Computed values

Within MACE-MPA-0 (machine-learned potential), Mn13CoIr2 (P4/mmm) is found to have a C44 of 136.7 GPa, a ν (Hill average) of 0.212, a longitudinal acoustic velocity (polycrystalline average) of 5.035 km/s, a polycrystalline shear wave velocity of 3.044 km/s and a θD from the mean sound velocity of 441.6 K.
Within PET-OMat-S (machine-learned potential), Pb₄Sn₃Te₇ (R3m, rhombohedral) ((0001)-plane biaxial strain: -3.6%) is found to have a V/N of 33.4 Å^3/atom.
Pb₃Cd₂S₃Te₂ (R3m, rhombohedral) was studied in PET-MAD-S 1.6 (machine-learned potential), where its isotropic shear modulus μ (Hill approximation) equals 18.50 GPa, its VRH Young's modulus equals 49.74 GPa, its C11 equals 73.09 GPa, its C12 equals 45.66 GPa, its C13 equals 41.02 GPa and its C33 equals 78.09 GPa.
Within LDA, Sn₄B₂TeSe (P-6m2, hexagonal) (fixed Sn₄C₂TeSe cell) is found to have a computed band gap of 0.00 eV.
Within HSE, Si₅H₁₀N₂Te₂ (C2/c, monoclinic) (under 6 GPa) is found to have a computed min. direct gap of 2.732 eV and an orientationally averaged effective hole mass (harmonic average) of 0.762 m0.
Within PET-OMat-S (machine-learned potential), Zr₅In₂Ge (I4/mmm, tetragonal) is found to have an isotropic shear modulus μ (Hill approximation) of 38.02 GPa, a VRH Young's modulus of 100.8 GPa, a C11 of 125.2 GPa, a C12 of 85.48 GPa, a C13 of 83.94 GPa and a C33 of 115.2 GPa.
Within r²SCAN, Hf₃Zr₂NbN₆ (P3m1, trigonal) is found to have a compression modulus of 278 GPa.
Within HSE, Ba₂ZrGeO₆ (P4/mmm, tetragonal) (P4/mmm chemical order, 67% hetero-pairs) is found to have a calculated density of 6.712 g/cc and a mean NN distance of 2.137 Å.
Within MACE-MPA-0 (machine-learned potential), TaTi₂ (Fd-3m, cubic) is found to have a lowest optical phonon frequency at Γ (imaginary shown as negative) of -78.85 cm-1.
CsMnBr3 (P63/mmc) (-2% biaxial strain in the (0001) plane) was studied in HSE (remark: not the ground state), where its CBM effective mass equals 1.05 m0.
NiAgIr₆ (P4/mmm, tetragonal) was studied in HSE12s, where its computed band gap equals 0.00 eV.
Si₄AsN₃O₂ (P1, triclinic) (P1 chemical order, 54% hetero-pairs) was studied in AFQMC, where its E_coh per atom equals 5.582 eV/atom.